Simulation summary

carbon ditelluride (CTe₂) (P4₂/mnm), pressurized to 2 GPa by LDA (VWN) (remark: doubtful: the gap is so narrow that the bands may be crossed or inverted) => theoretical bandgap 0.07 eV